Computed values

According to one-shot HSE06 on r2SCAN+rVV10 orbitals and geometries, a free-standing Hf0.5Zr0.5O2 slab (parent phase: polar orthorhombic Pca21, orientation: (011), cation layers: 8) (polar axis c, Hf and Zr in alternate planes, at +3% biaxial strain, bare, faces named by its polarization as cut) (remark: not checked against measurements) has a parent-crystal energy at the film's strain, referenced to the bulk monoclinic P21/c phase at zero strain of 127.7 meV per cation.